With r2SCAN meta-GGA, we obtain for HfTi2C in C2/m, No. 12 an energy of formation of -0.46 eV/atom. With optB86b-vdW, we obtain for Y3Mg2Ru in P4/mmm an energy of formation of -0.21 eV/atom. With r2SCAN meta-GGA, we obtain for CePtGa4 in Cmcm, No. 63 an energy of formation of -0.72 eV/atom. With r2SCAN meta-GGA, we obtain for TaCoNi2 in Amm2 an energy of formation of -0.26 eV/atom. With r2SCAN+D4, we obtain for C6H2F4 in P21/c an energy of formation of -0.66 eV/atom. Calculations on Sn2Te5 in C2/m with HSEsol yield an energy of formation of -0.09 eV/atom. With r2SCAN meta-GGA, we obtain for LuAuSn in F-43m, No. 216 an energy of formation of -0.88 eV/atom. With r2SCAN meta-GGA, we obtain for AgSn2Sb3 in Cc, No. 9 an energy of formation of 0.03 eV/atom. Calculations on Li8In3 in R-3m, No. 166 with r2SCAN+rVV10 yield an energy of formation of -0.29 eV/atom. Calculations on TbNiGa4 in Cmcm, No. 63 with r2SCAN meta-GGA yield an energy of formation of -0.58 eV/atom. With r2SCAN meta-GGA, we obtain for Na2AuP in Cmcm, No. 63 an energy of formation of -0.57 eV/atom. Calculations on Ir3Zn5 in Cmmm, No. 65 with r2SCAN meta-GGA yield an energy of formation of -0.23 eV/atom.